{"compound": "Hg3Li", "space_group": "P63/mmc", "method": "r²SCAN", "intraband plasma energy at the r2SCAN level [eV]": 6.57, "r2SCAN square-wire resistivity ρ (w = 8 nm, T = 300 K) [micro-ohm cm]": 34.0, "phonon contribution to the resistivity at 77 K (Ziman formula, r2SCAN meta-GGA) [micro-ohm cm]": 7.06, "temperature coefficient of resistivity (TCR) due to electron-phonon scattering at room temperature, calculated with r2SCAN [% per K]": 0.337, "Drude mean free time of electrons at room temperature from the r2SCAN functional [fs]": 3.8, "ρ_max/ρ_min over crystal directions": 1.36}
{"compound": "NiRe3", "space_group": "P63/mmc", "method": "r²SCAN", "intraband plasma energy at the r2SCAN level [eV]": 5.48, "r2SCAN square-wire resistivity ρ (w = 8 nm, T = 300 K) [micro-ohm cm]": 16.0, "phonon contribution to the resistivity at 77 K (Ziman formula, r2SCAN meta-GGA) [micro-ohm cm]": 1.27, "temperature coefficient of resistivity (TCR) due to electron-phonon scattering at room temperature, calculated with r2SCAN [% per K]": 0.367, "Drude mean free time of electrons at room temperature from the r2SCAN functional [fs]": 17.6, "ρ_max/ρ_min over crystal directions": 1.22}